DFT results

r2SCAN on HSE06 geometries gives Ge on Y's site next to a vacancy of Y in cubic Y2O3 (Ia-3) (charge -1, spin 1/2, on the Y site with 6 O at a mean 2.28 Å and the Y site with 6 O at a mean 2.28 Å, about C1 symmetry, nucleus: O with 1 Ge at 1.81 Å and 3 Y at 2.49 to 2.67 Å, 2.68 Å from the atom with the most spin) (remark: this charge is never the stable one) a ¹⁷O quadrupole coupling constant of -6.17 MHz and an integrated spin magnetization in the atom's Voronoi volume of 0.076 electrons.
BEEF-vdW + harmonic transition-state theory on rescaled rev-vdW-DF2 geometries and vibrations gives S diffusion into the Si-terminated Mo3Si(110) surface (1.5 S atoms/nm², from the lowest-energy site within 2.15 Å below the surface to the lowest-energy site at a depth of 2.15–4.3 Å) (remark: not checked against measurements; a host atom moved far off its site; metastable, as a structure with a displaced host atom lies lower) a decimal logarithm of the rate constant k in reciprocal seconds at 200 °C of -14.6, a decimal logarithm of the rate constant k in reciprocal seconds at 300 °C of -9.9 and a decimal logarithm of the rate constant k in reciprocal seconds at 400 °C of -6.6.
r2SCAN molecular dynamics gives the recoil ejection of S from the surface of S/Cu(111) at a coverage of 13.7 atoms/nm² (S knocked outward at 0° to the surface normal, no atom higher, 4 S-Cu bonds to the substrate, 0.66 nm² supercell at 0 K) (remark: not checked against measurements) an estimated residual outward kinetic energy of S after escape, for a recoil energy of 7.492 eV of 0.16 eV and an estimated residual outward kinetic energy of S after escape, for a recoil energy of 9.655 eV of 2.59 eV.
r2SCAN+rVV10 gives the reaction Cd* + F* + C2H6(g) → Cd(C2H5)* + HF(g) at a top Cd atom (originally bonded to 7 F) on CdF2(111) (1.50 nm² cell) (remark: not checked against measurements; a state may be metastable) a ΔE of ligand uptake of 2.18 eV.
transition-state theory on HSE06-D3(BJ)//r2SCAN+rVV10 gives the reaction Si-H* + TaCl5 → Si-Cl* + TaHCl4 (ligand's swap with surface hydrogen) on H-terminated Si(100)-(2×1) with one H per dimer atom (1.18 nm² supercell) (remark: not checked against measurements) a log10 k for the surface reaction of the adsorbed reactant (k in s⁻¹, 400 °C) of 4.6.
DD-r2SCAN predicts that Ca on Al's site next to interstitial H in wurtzite AlN (P63mc) (net spin 1 μB at charge -1 and 0 μB at charge -2) (remark: one charge is never the lowest (negative U); the pair isn't bound at some charges; such values missed their lab check) has a spectral width of the emission at T = 0 K (e⁻ capture, initial q = -1) of 0.76 eV and a luminescence band width at 0 K for capture of a hole by the defect with charge -2 of 0.62 eV.
LAK on r2SCAN geometries predicts that the 3C polytype of SiC (F-43m) with beryllium substituting for 3.12% of the silicon at a dopant density of 1.5×10²¹ cm⁻³ (periodic dopant array, charge state q = 0, cell fixed to the undoped r2SCAN lattice, local symmetry 3m, no SOC) (remark: not checked against measurements; another form is close in energy, and other methods may prefer it) has a shift of the lowest minority-spin VBM-derived level upon doping of -0.531 eV, a lowest Ev sublevel spectral weight (minority spin) of 7 %, an energy of the second-lowest minority-spin VBM-derived level relative to the undoped VBM of -0.184 eV, a host VBM character of the second-lowest VBM-derived minority-spin level of 23 %, a change in energy on doping of the third-lowest level of the split valence band edge, minority spin of 0.176 eV and a minority-spin spectral-weight fraction of the third-lowest VBM-derived level of 59 %.
BEEF-vdW on rescaled rev-vdW-DF2 geometries predicts that Br in place of one Ni atom 5.2 Å below the ferromagnetic Ni(100) surface (remark: the same calculation in rev-vdW-DF2 missed its lab check on pure metals) has a substitutional defect formation energy E_f (Br source: gaseous HBr − ½ H2, Ni sink: ferromagnetic solid Ni) of 2.81 eV.
LDA + Landauer transport predicts that Co substituting for Al at the Σ9 (221)[1-10] symmetric tilt grain boundary in CsCl-type NiAl (4.06 solute atoms per nm²) (remark: the same calculation in r2SCAN missed its lab check on pure metals' clean boundaries; a lower structure may exist; the functionals differ widely on the added resistance; what a magnetic solute adds depends strongly on the functional; may not be converged) has a solute contribution to the specific grain boundary resistance of 0.050 fΩ m², an ASR (area-specific resistance) of 1.09 fΩ m², an average reflection probability R of 53.8 % and a Landauer conductance divided by cross-sectional area of 0.4927 ×10¹⁵ S/m².
DD-PBE0 on HSE06 geometries predicts that the (B_C–Si_C) defect complex in 4H-carborundum (P6_3mc) (4H polytype, charge 0, spin 1/2, on the quasi-cubic site of C and the quasi-cubic site of C, about C1 symmetry, nucleus: Si with 3 C at 1.88 to 1.89 Å and 1 B at 1.98 Å, 1.98 Å from the atom with the most spin) (remark: the isotropic part lacks core polarization) has an A_iso(²⁹Si) of -74.2 MHz and a ²⁹Si dipolar hyperfine coupling T (A∥ = a_iso + 2T) of -15.1 MHz.
B2GP-PLYP-D3(BJ)//ωB97X-D3(BJ) gives the gas-phase dissociative electron attachment e⁻ + InMe(NMe3) → In(NMe3)⁻ (as loosely held pieces) + CH3 (remark: not checked against measurements; another form is lower in this method) a thermochemical onset at 0 K of 2.32 eV.
HSE06 (relaxed in HSE06) predicts that an O vacancy in amorphous In-Si oxide (In:Si = 5:1) (mean over sites) (remark: a learned potential made the glass; probably too shallow; leaves out levels buried in the valence band, so may be too shallow; some of its traps are shallow in r2SCAN, and may ionise in a larger cell) has a filled Kohn-Sham defect level relative to the conduction band minimum, charge 0 of -1.35 eV.